1. 2H-MoSe2 [P63/mmc], interstitial Mg: r2SCAN+rVV10 with HSE06 band edges (remark: a charge may not be stable; a lower state may be missing) trap level E_t − E_v (2+/+) 1.12 eV, trap depth E_c − E_t (2+/+) 0.28 eV
2. amorphous Al2O3 film surface with an areal OH density of 7.2/nm², reaction O-H* + AlMe2(OiPr) → O-AlMe(OiPr)* + CH4 (AlMe2(OiPr) = isopropoxodimethylaluminium) at a full inhibitor layer of acetic acid (bound by AcOH + OH* → C2H3O2* + H2O; 5.4 per nm²), less one molecule per cell,, in-plane cell area 1.11 nm², pressure of the gas 10 Pa: transition-state theory on optB88-vdW//r2SCAN+rVV10 (remark: not checked against measurements; one patch of a glass that a learned potential made; the reference layer relaxed to a lower form; the slab has a lower form; with estimated vibrations) activation energy for reaction out of the adsorbed state from the Arrhenius equation at 250 °C 1.52 eV, log10(k/s⁻¹) from the adsorbed state at 250 °C -1.1, lg(k_rev/s⁻¹), T = 250 °C 6.7, log10 of the reaction probability per impingement at T = 250 °C -6.7
3. intermetallic Ni2VGa [Fm-3m], crystal structure from r2SCAN: HSE06 (remark: the lattice has imaginary phonons at 295 K in one or more functionals) mean Fermi velocity v_F 4.67 ×10⁵ m/s
4. diamond cubic Si [Fd-3m], Te on Si's site next to interstitial O, charge +2, atom: O with 2 Si at 1.60 to 1.63 Å, part of the defect: HSE06 ΔSCF on r2SCAN geometries (remark: such values missed their lab check; one k-point can split like atoms by about 0.3 eV) O 1s BE shift referenced to the O_i defect with charge 0 0.95 eV
5. Al(C2H5)(CH3O)(ads) → Al(CH3O)(ads) + C2H5(ads) on Al3Ta(110) with Al termination: optB88-vdW//rev-vdW-DF2 (remark: this method puts whole depositions too far uphill) ΔE_rxn (species adsorbed separately) 0.83 eV
6. interstitial C at the asymmetric 52.2° grain boundary (3 -4 0)/(2 -11 10) (Σ75) in bcc Mo, site ranked 1 of 140 from the most stable by a learned potential, 0.67 solute atoms per nm²: LAK + Landauer transport (remark: the same calculation in r2SCAN missed its lab check on pure metals' clean boundaries) ΔRA relative to the clean boundary 0.025 fΩ m², Sharvin-corrected specific resistance 1.02 fΩ m², ⟨R⟩ for electrons impinging from the (3 -4 0) grain 54.1 %, ⟨R⟩ for electrons impinging from the (2 -11 10) grain 53.4 %, specific Landauer conductance (per unit area) 0.5253 ×10¹⁵ S/m²
7. 4H-SiC, V_{C}-V_{C} complex, 4H polytype, charge +1, spin 1/2, on the hexagonal site of C and the quasi-cubic site of C, about Cs symmetry, nucleus: Si with 2 C at 2.02 to 2.03 Å and 3 Si at 2.38 to 2.64 Å, 2.62 Å from the atom with the most spin: r2SCAN on HSE06 geometries (remark: the isotropic part lacks core polarization) isotropic ²⁹Si hyperfine parameter A_iso 89.7 MHz, anisotropic ²⁹Si hyperfine constant b (A∥ = a + 2b) -9.06 MHz
8. ZrO2 (polar orthorhombic Pca2₁) doped with Mg on 3.12% of the cation sublattice and charge-balanced by vacancies on 1.56% of O sites, polar-phase (111) in-plane lattice, ε_∥ = -1%, this phase in its lowest-energy epitaxial orientation, single quasirandom Zr31MgO63 supercell: r2SCAN+rVV10 mean net Bader charge of Mg 1.77 e, mean net Bader charge of Zr 2.69 e, mean net Bader charge of O -1.35 e